Computed values

rVV10 predicts that C8H9BrN2O3 (P-1) has a formation energy of -0.40 eV/atom.

r2SCAN+D3(BJ) predicts that C14H24Ge2 (C2/m) (at p = 2 GPa) (remark: doubtful: the cell isn't fully relaxed) has a calculated band gap of 4.61 eV.

MACE-MPA-0 (machine-learned potential) predicts that Cr2Ir2C (R-3m) has a formation energy of -0.17 eV/atom.

GGA-PBEsol predicts that MoNi4 (I4/m) has a density of states within about 0.2 eV of the Fermi level of 1.024 states/eV per atom.

AM05 predicts that HfWO4 (P4/nmm) has a density of states within about 0.4 eV of the Fermi level of 0.698 states/eV per atom.

HSE predicts that SnGe5Pb2 (Pmm2) (-0.75% uniaxial strain along [001]) has a calculated band gap of 0.00 eV.

LDA predicts that GaCoF6 (R-3) (at p = 5 GPa) has a calculated band gap of 0.00 eV.

RPA@r2SCAN predicts that InGaPSb (Pmmm) (remark: doubtful: it includes the strain energy of another functional's geometry) has a formation energy of 0.27 eV/atom.